DFT-r2SCAN gives Au5Pd6As (space group Immm) an imaginary part of the interband dielectric function at 3 eV of 10 and an imaginary part of the interband dielectric function at 5 eV of 6.3.
DFT-r2SCAN gives Zr5Ga (space group P4/mmm) an imaginary part of the interband dielectric function at 0.5 eV of 80, an imaginary part of the interband dielectric function at 0.75 eV of 55, an imaginary part of the interband dielectric function at 1 eV of 39, an imaginary part of the interband dielectric function at 1.25 eV of 32, an imaginary part of the interband dielectric function at 1.5 eV of 27 and an imaginary part of the interband dielectric function at 2 eV of 20.
DFT-r2SCAN gives Al3IrNi2Zr3 (space group P-62m) an imaginary part of the interband dielectric function at 0.5 eV of 64, an imaginary part of the interband dielectric function at 0.75 eV of 35, an imaginary part of the interband dielectric function at 1 eV of 22, an imaginary part of the interband dielectric function at 1.25 eV of 20, an imaginary part of the interband dielectric function at 1.5 eV of 25 and an imaginary part of the interband dielectric function at 2 eV of 28.
DFT-r2SCAN predicts that Ru5V2Si (space group Pbam) has an imaginary part of the interband dielectric function at 3 eV of 33 and an imaginary part of the interband dielectric function at 5 eV of 10.
DFT-r2SCAN gives Au2LaCa (space group P2_1/m) an imaginary part of the interband dielectric function at 3 eV of 7.6 and an imaginary part of the interband dielectric function at 5 eV of 5.8.
DFT-r2SCAN gives Be7Rh5 (space group Immm) an imaginary part of the interband dielectric function at 3 eV of 15 and an imaginary part of the interband dielectric function at 5 eV of 6.2.
DFT-r2SCAN gives Sn3PdNi2La3 (space group P-62m) an imaginary part of the interband dielectric function at 0.5 eV of 20, an imaginary part of the interband dielectric function at 0.75 eV of 28, an imaginary part of the interband dielectric function at 1 eV of 32, an imaginary part of the interband dielectric function at 1.25 eV of 32, an imaginary part of the interband dielectric function at 1.5 eV of 32 and an imaginary part of the interband dielectric function at 2 eV of 22.
DFT-r2SCAN predicts that In2MoTeO8 (space group Cmmm) has an imaginary part of the interband dielectric function at 3 eV of 0.32 and an imaginary part of the interband dielectric function at 5 eV of 2.8.
DFT-r2SCAN predicts that Sr3Ni4Cu2P6 (space group Immm) has an imaginary part of the interband dielectric function at 0.5 eV of 74, an imaginary part of the interband dielectric function at 0.75 eV of 40, an imaginary part of the interband dielectric function at 1 eV of 20, an imaginary part of the interband dielectric function at 1.25 eV of 13, an imaginary part of the interband dielectric function at 1.5 eV of 9.7 and an imaginary part of the interband dielectric function at 2 eV of 7.6.
DFT-r2SCAN gives In2PtBa (space group Cmcm) an imaginary part of the interband dielectric function at 3 eV of 11 and an imaginary part of the interband dielectric function at 5 eV of 4.8.
DFT-r2SCAN predicts that Zr3Ru2Pd (space group P4/mmm) has an imaginary part of the interband dielectric function at 0.5 eV of 58, an imaginary part of the interband dielectric function at 0.75 eV of 56, an imaginary part of the interband dielectric function at 1 eV of 41, an imaginary part of the interband dielectric function at 1.25 eV of 27, an imaginary part of the interband dielectric function at 1.5 eV of 25 and an imaginary part of the interband dielectric function at 2 eV of 18.
DFT-r2SCAN predicts that Mg2HfRh4Ga (space group P4/mmm) has an imaginary part of the interband dielectric function at 0.5 eV of 26, an imaginary part of the interband dielectric function at 0.75 eV of 28, an imaginary part of the interband dielectric function at 1 eV of 30, an imaginary part of the interband dielectric function at 1.25 eV of 29, an imaginary part of the interband dielectric function at 1.5 eV of 23 and an imaginary part of the interband dielectric function at 2 eV of 19.
DFT-r2SCAN gives Sc2HfC2 (space group R-3m) an imaginary part of the interband dielectric function at 0.5 eV of 22, an imaginary part of the interband dielectric function at 0.75 eV of 15, an imaginary part of the interband dielectric function at 1 eV of 14, an imaginary part of the interband dielectric function at 1.25 eV of 12, an imaginary part of the interband dielectric function at 1.5 eV of 9.7 and an imaginary part of the interband dielectric function at 2 eV of 7.7.
DFT-r2SCAN predicts that Al8Ag3La3 (space group Immm) has an imaginary part of the interband dielectric function at 3 eV of 14 and an imaginary part of the interband dielectric function at 5 eV of 6.7.
DFT-r2SCAN predicts that Sn4Au2Ir (space group C2/m) has an imaginary part of the interband dielectric function at 3 eV of 16 and an imaginary part of the interband dielectric function at 5 eV of 5.7.
DFT-r2SCAN gives dicopper sulfide (space group Imm2) an imaginary part of the interband dielectric function at 3 eV of 12 and an imaginary part of the interband dielectric function at 5 eV of 8.2.
DFT-r2SCAN gives Pd12P5 (space group I4/m) an imaginary part of the interband dielectric function at 0.5 eV of 57, an imaginary part of the interband dielectric function at 0.75 eV of 35, an imaginary part of the interband dielectric function at 1 eV of 25, an imaginary part of the interband dielectric function at 1.25 eV of 26, an imaginary part of the interband dielectric function at 1.5 eV of 24 and an imaginary part of the interband dielectric function at 2 eV of 18.
DFT-r2SCAN predicts that InAg4Ca3 (space group P4/mmm) has an imaginary part of the interband dielectric function at 0.5 eV of 85, an imaginary part of the interband dielectric function at 0.75 eV of 46, an imaginary part of the interband dielectric function at 1 eV of 41, an imaginary part of the interband dielectric function at 1.25 eV of 24, an imaginary part of the interband dielectric function at 1.5 eV of 15 and an imaginary part of the interband dielectric function at 2 eV of 9.7.
DFT-r2SCAN gives MgHfB4 (space group Immm) an imaginary part of the interband dielectric function at 3 eV of 14 and an imaginary part of the interband dielectric function at 5 eV of 6.4.
DFT-r2SCAN gives GaCoFe4 (space group P4/mmm) an imaginary part of the interband dielectric function at 3 eV of 15 and an imaginary part of the interband dielectric function at 5 eV of 5.4.
DFT-r2SCAN predicts that SnNi5B (space group P4/mmm) has an imaginary part of the interband dielectric function at 0.5 eV of 54, an imaginary part of the interband dielectric function at 0.75 eV of 58, an imaginary part of the interband dielectric function at 1 eV of 46, an imaginary part of the interband dielectric function at 1.25 eV of 37, an imaginary part of the interband dielectric function at 1.5 eV of 29 and an imaginary part of the interband dielectric function at 2 eV of 26.
DFT-r2SCAN gives AlVFe2 (space group P4/mmm) an imaginary part of the interband dielectric function at 3 eV of 32 and an imaginary part of the interband dielectric function at 5 eV of 9.7.
DFT-r2SCAN gives HfNbB4 (space group P6/mmm) an imaginary part of the interband dielectric function at 3 eV of 13 and an imaginary part of the interband dielectric function at 5 eV of 8.7.
DFT-r2SCAN predicts that InCuRhNi (space group F-43m) has an imaginary part of the interband dielectric function at 0.5 eV of 23, an imaginary part of the interband dielectric function at 0.75 eV of 34, an imaginary part of the interband dielectric function at 1 eV of 33, an imaginary part of the interband dielectric function at 1.25 eV of 32, an imaginary part of the interband dielectric function at 1.5 eV of 25 and an imaginary part of the interband dielectric function at 2 eV of 18.
DFT-r2SCAN predicts that ScYCTe (space group P-6m2) has an imaginary part of the interband dielectric function at 3 eV of 6.9 and an imaginary part of the interband dielectric function at 5 eV of 8.6.
DFT-r2SCAN predicts that ZrIrSi (space group P-62m) has an imaginary part of the interband dielectric function at 3 eV of 18 and an imaginary part of the interband dielectric function at 5 eV of 11.
r2SCAN+rVV10 predicts that Bi4Pt2Sr (space group P4_2/mnm) has an imaginary part of the interband dielectric function at 3 eV of 13 and an imaginary part of the interband dielectric function at 5 eV of 8.8.
DFT-r2SCAN predicts that Hf5In2Al (space group I4/mmm) has an imaginary part of the interband dielectric function at 0.5 eV of 61, an imaginary part of the interband dielectric function at 0.75 eV of 40, an imaginary part of the interband dielectric function at 1 eV of 35, an imaginary part of the interband dielectric function at 1.25 eV of 31, an imaginary part of the interband dielectric function at 1.5 eV of 22 and an imaginary part of the interband dielectric function at 2 eV of 20.
DFT-r2SCAN gives Al3NbTi2 (space group Cmmm) an imaginary part of the interband dielectric function at 3 eV of 14 and an imaginary part of the interband dielectric function at 5 eV of 8.9.
DFT-r2SCAN predicts that Zn2NiCa2 (space group Ibam) has an imaginary part of the interband dielectric function at 3 eV of 7.0 and an imaginary part of the interband dielectric function at 5 eV of 3.9.
DFT-r2SCAN gives AuPd9Sc2 (space group P4/mmm) an imaginary part of the interband dielectric function at 3 eV of 15 and an imaginary part of the interband dielectric function at 5 eV of 6.6.
DFT-r2SCAN gives Mg2IrCu (space group Fm-3m) an imaginary part of the interband dielectric function at 3 eV of 8.8 and an imaginary part of the interband dielectric function at 5 eV of 4.9.